crystal, space group, functional, result
K5AsS4Cl2, Amm2, r2SCAN + SOC, valence-band spin splitting 0.00 meV; spin-orbit-induced spin splitting in the conduction band 0.00 meV
Ca(HSeO4)2·H2O, P21/c, r2SCAN+rVV10, C46 1.4 GPa
Hf4CuC3, P63/mmc, r2SCAN meta-GGA, mean atoms-in-molecules (AIM) basin volume for Hf 12.2 Å3; mean atoms-in-molecules (AIM) basin volume for Cu 20.9 Å3; mean atoms-in-molecules (AIM) basin volume for C 13.9 Å3
MoPd3, Pmmn, r2SCAN meta-GGA, mean atoms-in-molecules (AIM) basin volume for Mo 13.5 Å3; mean atoms-in-molecules (AIM) basin volume for Pd 15.3 Å3
Ba3Rh7B2, R-3m, r2SCAN meta-GGA, ε2 at 3 eV excluding the intraband (Drude) term 12; ε2 at 5 eV excluding the intraband (Drude) term 7.3
NpIr2B2C, I4/mmm, r2SCAN meta-GGA, mean atoms-in-molecules (AIM) basin volume for Np 18.4 Å3; mean atoms-in-molecules (AIM) basin volume for Ir 17.2 Å3; mean atoms-in-molecules (AIM) basin volume for B 4.8 Å3; mean atoms-in-molecules (AIM) basin volume for C 13.5 Å3
AgBiSeF2, Cmcm, r2SCAN shifted to the HSE06 gap, zero-frequency electronic refractive index 2.29; high-frequency dielectric constant 5.25; RI at 589 nm 2.44; birefringence Δn at long wavelengths 0.254; birefringence Δn at 589 nm 0.324; Abbe value 11
Mg2TaWO6, R3, r2SCAN+U, avg. Bader charge (Mg) 1.76 e; avg. Bader charge (Ta) 3.00 e; avg. Bader charge (W) 2.05 e; avg. Bader charge (O) -1.43 e
MnFeGa, Pnma, r2SCAN meta-GGA, volume magnetization μ0M 1.69 T; Fermi-level spin polarization -27 %
Ba2SrPd4Sb3, P-4m2, r2SCAN+rVV10, R at λ = 450 nm 38 %; R at λ = 550 nm 37 %; R at λ = 633 nm 44 %; R at λ = 650 nm 45 %
ScZrAu2, Pm, r2SCAN meta-GGA, closest Zr–Au contact distance 2.82 Å; closest Sc–Au contact distance 2.84 Å
Co3InC, Pm-3m, r2SCAN meta-GGA, site-resolved magnetic moment (Co) 1.04 Bohr magnetons; site-resolved magnetic moment (In) -0.04 Bohr magnetons
HoPt4In, F-43m, r2SCAN meta-GGA, K0 182 GPa
Zr2B, C2/m, r2SCAN meta-GGA, number of 4d electrons per zirconium atom in filled states 3.0; band center ε_4d − EF of occupied Zr states -1.69 eV; number of 2p electrons per boron atom in filled states 2.6; band center ε_2p − EF of occupied B states -2.71 eV
Pd2SnSb, P-6m2, r2SCAN meta-GGA, volume 20.3 Å^3/atom
EuNpN3, Imma, r2SCAN meta-GGA, net magnetic moment μ 1.41 μ_B/atom